According to r²SCAN, BiPdY4 in No. 11 has a bare plasma frequency ωpl of 1.87 eV, an rms Fermi velocity ⟨v_F²⟩^(1/2) of 2.37 ×10⁵ m/s, a resistivity–mean free path product (ρλ) of 36.4 ×10⁻¹⁶ Ω m², a lowest Drude plasma frequency of 1.65 eV, a maximum Drude plasma frequency of 2.05 eV and a ρ × λ (best axis) of 30.7 ×10⁻¹⁶ Ω m². At the r²SCAN level, Co2Mn in No. 227 shows a bare plasma frequency ωpl of 6.21 eV, an rms Fermi velocity ⟨v_F²⟩^(1/2) of 4.67 ×10⁵ m/s, a resistivity–mean free path product (ρλ) of 7.50 ×10⁻¹⁶ Ω m² and a current spin polarisation P of 50 %. At the r²SCAN level, Zn2Ag4La in No. 139 shows a bare plasma frequency ωpl of 4.89 eV, an rms Fermi velocity ⟨v_F²⟩^(1/2) of 6.02 ×10⁵ m/s, a resistivity–mean free path product (ρλ) of 13.3 ×10⁻¹⁶ Ω m², a lowest Drude plasma frequency of 4.74 eV, a maximum Drude plasma frequency of 5.19 eV and a ρ × λ (best axis) of 11.2 ×10⁻¹⁶ Ω m². At the r²SCAN level, GaPtNi4 in No. 74 shows a bare plasma frequency ωpl of 4.14 eV, an rms Fermi velocity ⟨v_F²⟩^(1/2) of 3.03 ×10⁵ m/s, a resistivity–mean free path product (ρλ) of 11.4 ×10⁻¹⁶ Ω m², a lowest Drude plasma frequency of 3.52 eV, a maximum Drude plasma frequency of 4.49 eV and a ρ × λ (best axis) of 8.66 ×10⁻¹⁶ Ω m². According to r²SCAN, BaMnGa3 in Pm-3m has a bare plasma frequency ωpl of 1.50 eV, an rms Fermi velocity ⟨v_F²⟩^(1/2) of 4.94 ×10⁵ m/s and a resistivity–mean free path product (ρλ) of 110 ×10⁻¹⁶ Ω m². At the r²SCAN level, CmSiO4 in No. 141 shows a bare plasma frequency ωpl of 0.96 eV, an rms Fermi velocity ⟨v_F²⟩^(1/2) of 1.13 ×10⁵ m/s, a resistivity–mean free path product (ρλ) of 65.1 ×10⁻¹⁶ Ω m², a lowest Drude plasma frequency of 0.92 eV, a maximum Drude plasma frequency of 0.98 eV and a ρ × λ (best axis) of 64.8 ×10⁻¹⁶ Ω m². According to r²SCAN, TiAu6Al2 in Fmmm has a bare plasma frequency ωpl of 4.33 eV, an rms Fermi velocity ⟨v_F²⟩^(1/2) of 7.13 ×10⁵ m/s, a resistivity–mean free path product (ρλ) of 19.4 ×10⁻¹⁶ Ω m², a lowest Drude plasma frequency of 3.36 eV, a maximum Drude plasma frequency of 5.10 eV and a ρ × λ (best axis) of 14.3 ×10⁻¹⁶ Ω m². According to r²SCAN, In2Rh3Mg in No. 65 has a bare plasma frequency ωpl of 4.47 eV, an rms Fermi velocity ⟨v_F²⟩^(1/2) of 6.73 ×10⁵ m/s, a resistivity–mean free path product (ρλ) of 19.8 ×10⁻¹⁶ Ω m², a lowest Drude plasma frequency of 4.44 eV, a maximum Drude plasma frequency of 4.53 eV and a ρ × λ (best axis) of 19.1 ×10⁻¹⁶ Ω m². According to r²SCAN, La4Pt9Al24 in P-1 has a bare plasma frequency ωpl of 3.04 eV, an rms Fermi velocity ⟨v_F²⟩^(1/2) of 5.72 ×10⁵ m/s, a resistivity–mean free path product (ρλ) of 32.5 ×10⁻¹⁶ Ω m², a lowest Drude plasma frequency of 1.84 eV, a maximum Drude plasma frequency of 3.53 eV and a ρ × λ (best axis) of 24.8 ×10⁻¹⁶ Ω m². At the r²SCAN level, Fe2BaGeN2 in No. 11 shows a bare plasma frequency ωpl of 0.97 eV, an rms Fermi velocity ⟨v_F²⟩^(1/2) of 1.64 ×10⁵ m/s, a resistivity–mean free path product (ρλ) of 94.0 ×10⁻¹⁶ Ω m², a lowest Drude plasma frequency of 0.39 eV, a maximum Drude plasma frequency of 1.46 eV and a ρ × λ (best axis) of 45.2 ×10⁻¹⁶ Ω m². According to r²SCAN, Nb3Fe8Cu in R3m has a bare plasma frequency ωpl of 2.59 eV, an rms Fermi velocity ⟨v_F²⟩^(1/2) of 1.99 ×10⁵ m/s, a resistivity–mean free path product (ρλ) of 17.2 ×10⁻¹⁶ Ω m², a lowest Drude plasma frequency of 2.35 eV, a maximum Drude plasma frequency of 2.69 eV and a ρ × λ (best axis) of 15.6 ×10⁻¹⁶ Ω m². According to r²SCAN, Pd5Ir in No. 65 has a bare plasma frequency ωpl of 5.24 eV, an rms Fermi velocity ⟨v_F²⟩^(1/2) of 3.19 ×10⁵ m/s, a resistivity–mean free path product (ρλ) of 6.95 ×10⁻¹⁶ Ω m², a lowest Drude plasma frequency of 4.74 eV, a maximum Drude plasma frequency of 5.60 eV and a ρ × λ (best axis) of 5.96 ×10⁻¹⁶ Ω m². According to r²SCAN, RhFeSc2 in No. 123 has a bare plasma frequency ωpl of 4.47 eV, an rms Fermi velocity ⟨v_F²⟩^(1/2) of 3.91 ×10⁵ m/s, a resistivity–mean free path product (ρλ) of 11.1 ×10⁻¹⁶ Ω m², a lowest Drude plasma frequency of 4.32 eV, a maximum Drude plasma frequency of 4.75 eV and a ρ × λ (best axis) of 10.4 ×10⁻¹⁶ Ω m². At the r²SCAN level, TiHf2P2 in No. 127 shows a bare plasma frequency ωpl of 2.57 eV, an rms Fermi velocity ⟨v_F²⟩^(1/2) of 3.73 ×10⁵ m/s, a resistivity–mean free path product (ρλ) of 29.9 ×10⁻¹⁶ Ω m², a lowest Drude plasma frequency of 2.48 eV, a maximum Drude plasma frequency of 2.62 eV and a ρ × λ (best axis) of 29.8 ×10⁻¹⁶ Ω m². According to r²SCAN, SnZrIr2 in No. 194 has a bare plasma frequency ωpl of 4.35 eV, an rms Fermi velocity ⟨v_F²⟩^(1/2) of 4.55 ×10⁵ m/s, a resistivity–mean free path product (ρλ) of 13.3 ×10⁻¹⁶ Ω m², a lowest Drude plasma frequency of 3.43 eV, a maximum Drude plasma frequency of 4.75 eV and a ρ × λ (best axis) of 11.7 ×10⁻¹⁶ Ω m². According to r²SCAN, In2PtY6 in No. 189 has a bare plasma frequency ωpl of 2.69 eV, an rms Fermi velocity ⟨v_F²⟩^(1/2) of 3.45 ×10⁵ m/s, a resistivity–mean free path product (ρλ) of 26.7 ×10⁻¹⁶ Ω m², a lowest Drude plasma frequency of 1.47 eV, a maximum Drude plasma frequency of 4.18 eV and a ρ × λ (best axis) of 12.0 ×10⁻¹⁶ Ω m². According to r²SCAN+rVV10, Y8Si3AsTe3 in R-3m has a bare plasma frequency ωpl of 2.21 eV, an rms Fermi velocity ⟨v_F²⟩^(1/2) of 4.45 ×10⁵ m/s, a resistivity–mean free path product (ρλ) of 47.3 ×10⁻¹⁶ Ω m², a lowest Drude plasma frequency of 1.89 eV, a maximum Drude plasma frequency of 2.35 eV and a ρ × λ (best axis) of 41.9 ×10⁻¹⁶ Ω m². According to r²SCAN, GaCoTa in No. 189 has a bare plasma frequency ωpl of 0.69 eV, an rms Fermi velocity ⟨v_F²⟩^(1/2) of 2.07 ×10⁵ m/s, a resistivity–mean free path product (ρλ) of 250 ×10⁻¹⁶ Ω m², a lowest Drude plasma frequency of 0.67 eV, a maximum Drude plasma frequency of 0.72 eV and a ρ × λ (best axis) of 238 ×10⁻¹⁶ Ω m². At the r²SCAN level, Al3Ag8La3 in No. 12 shows a bare plasma frequency ωpl of 3.28 eV, an rms Fermi velocity ⟨v_F²⟩^(1/2) of 3.92 ×10⁵ m/s, a resistivity–mean free path product (ρλ) of 19.4 ×10⁻¹⁶ Ω m², a lowest Drude plasma frequency of 2.59 eV, a maximum Drude plasma frequency of 3.79 eV and a ρ × λ (best axis) of 15.0 ×10⁻¹⁶ Ω m². According to r²SCAN, Co2Pt in C2/m has a bare plasma frequency ωpl of 5.55 eV, an rms Fermi velocity ⟨v_F²⟩^(1/2) of 4.22 ×10⁵ m/s, a resistivity–mean free path product (ρλ) of 9.28 ×10⁻¹⁶ Ω m², a lowest Drude plasma frequency of 5.10 eV, a maximum Drude plasma frequency of 5.96 eV and a ρ × λ (best axis) of 7.10 ×10⁻¹⁶ Ω m². According to r²SCAN, ReLu2B6 in No. 55 has a bare plasma frequency ωpl of 2.42 eV, an rms Fermi velocity ⟨v_F²⟩^(1/2) of 3.49 ×10⁵ m/s, a resistivity–mean free path product (ρλ) of 33.2 ×10⁻¹⁶ Ω m², a lowest Drude plasma frequency of 1.44 eV, a maximum Drude plasma frequency of 3.51 eV and a ρ × λ (best axis) of 16.1 ×10⁻¹⁶ Ω m². According to r²SCAN, ZnMg3Ba in No. 11 has a bare plasma frequency ωpl of 3.67 eV, an rms Fermi velocity ⟨v_F²⟩^(1/2) of 4.95 ×10⁵ m/s, a resistivity–mean free path product (ρλ) of 20.3 ×10⁻¹⁶ Ω m², a lowest Drude plasma frequency of 3.42 eV, a maximum Drude plasma frequency of 3.90 eV and a ρ × λ (best axis) of 19.0 ×10⁻¹⁶ Ω m². According to r²SCAN, AlZn2CaSi in No. 119 has a bare plasma frequency ωpl of 5.13 eV, an rms Fermi velocity ⟨v_F²⟩^(1/2) of 10.4 ×10⁵ m/s, a resistivity–mean free path product (ρλ) of 20.7 ×10⁻¹⁶ Ω m², a lowest Drude plasma frequency of 1.90 eV, a maximum Drude plasma frequency of 6.14 eV and a ρ × λ (best axis) of 14.6 ×10⁻¹⁶ Ω m². According to r²SCAN, Zr3Hf2CaN6 in No. 12 has a bare plasma frequency ωpl of 4.80 eV, an rms Fermi velocity ⟨v_F²⟩^(1/2) of 6.92 ×10⁵ m/s, a resistivity–mean free path product (ρλ) of 15.8 ×10⁻¹⁶ Ω m², a lowest Drude plasma frequency of 4.24 eV, a maximum Drude plasma frequency of 5.32 eV and a ρ × λ (best axis) of 13.3 ×10⁻¹⁶ Ω m². According to r²SCAN+rVV10, Nb2TaFeSe10 in No. 6 has a bare plasma frequency ωpl of 1.54 eV, an rms Fermi velocity ⟨v_F²⟩^(1/2) of 2.62 ×10⁵ m/s, a resistivity–mean free path product (ρλ) of 59.3 ×10⁻¹⁶ Ω m², a lowest Drude plasma frequency of 0.40 eV, a maximum Drude plasma frequency of 2.53 eV and a ρ × λ (best axis) of 22.4 ×10⁻¹⁶ Ω m². According to r²SCAN, AuIrHf2 in No. 123 has a bare plasma frequency ωpl of 5.56 eV, an rms Fermi velocity ⟨v_F²⟩^(1/2) of 5.62 ×10⁵ m/s, a resistivity–mean free path product (ρλ) of 9.27 ×10⁻¹⁶ Ω m², a lowest Drude plasma frequency of 2.78 eV, a maximum Drude plasma frequency of 6.52 eV and a ρ × λ (best axis) of 6.89 ×10⁻¹⁶ Ω m². According to r²SCAN, Cu2Ca2BaGe2 in No. 166 has a bare plasma frequency ωpl of 1.67 eV, an rms Fermi velocity ⟨v_F²⟩^(1/2) of 3.55 ×10⁵ m/s, a resistivity–mean free path product (ρλ) of 66.0 ×10⁻¹⁶ Ω m², a lowest Drude plasma frequency of 1.51 eV, a maximum Drude plasma frequency of 1.75 eV and a ρ × λ (best axis) of 58.7 ×10⁻¹⁶ Ω m². At the r²SCAN+U level, VTi3La2O10 in No. 21 shows a bare plasma frequency ωpl of 1.46 eV, an rms Fermi velocity ⟨v_F²⟩^(1/2) of 3.68 ×10⁵ m/s, a resistivity–mean free path product (ρλ) of 86.4 ×10⁻¹⁶ Ω m², a lowest Drude plasma frequency of 0.05 eV, a maximum Drude plasma frequency of 1.81 eV and a ρ × λ (best axis) of 56.3 ×10⁻¹⁶ Ω m². At the r²SCAN level, GaPdNi3La in No. 10 shows a bare plasma frequency ωpl of 3.45 eV, an rms Fermi velocity ⟨v_F²⟩^(1/2) of 4.29 ×10⁵ m/s, a resistivity–mean free path product (ρλ) of 19.2 ×10⁻¹⁶ Ω m², a lowest Drude plasma frequency of 2.66 eV, a maximum Drude plasma frequency of 4.10 eV and a ρ × λ (best axis) of 14.6 ×10⁻¹⁶ Ω m². At the r²SCAN level, Mg6CuSi in Amm2 shows a bare plasma frequency ωpl of 5.44 eV, an rms Fermi velocity ⟨v_F²⟩^(1/2) of 7.94 ×10⁵ m/s, a resistivity–mean free path product (ρλ) of 13.9 ×10⁻¹⁶ Ω m², a lowest Drude plasma frequency of 5.21 eV, a maximum Drude plasma frequency of 5.86 eV and a ρ × λ (best axis) of 12.9 ×10⁻¹⁶ Ω m². According to r²SCAN+rVV10, TlNa6Sb4 in No. 15 has a bare plasma frequency ωpl of 0.62 eV, an rms Fermi velocity ⟨v_F²⟩^(1/2) of 2.96 ×10⁵ m/s, a resistivity–mean free path product (ρλ) of 403 ×10⁻¹⁶ Ω m², a lowest Drude plasma frequency of 0.35 eV, a maximum Drude plasma frequency of 0.76 eV and a ρ × λ (best axis) of 281 ×10⁻¹⁶ Ω m². According to r²SCAN, Mg6La2Ge3 in No. 189 has a bare plasma frequency ωpl of 1.44 eV, an rms Fermi velocity ⟨v_F²⟩^(1/2) of 3.58 ×10⁵ m/s, a resistivity–mean free path product (ρλ) of 91.3 ×10⁻¹⁶ Ω m², a lowest Drude plasma frequency of 1.34 eV, a maximum Drude plasma frequency of 1.62 eV and a ρ × λ (best axis) of 75.0 ×10⁻¹⁶ Ω m².